Task: estimate the r2SCAN+rVV10 result for a surface Ti atom (bonded to 8 Si, and to N of the adsorbate; 0.1 Å below the adsorbate-free surface's top heavy atom) beside intact adsorbed NH on bare C54-TiSi2(001) (coverage 0.64 per nm²) (remark: the thin slab distorts; the surface is metastable, as it has a lower form).
Answer: length of the shortest titanium–silicon bond 2.51 Å, maximum Ti–Si bond length 2.96 Å and Ti–N(ads) bond length 2.53 Å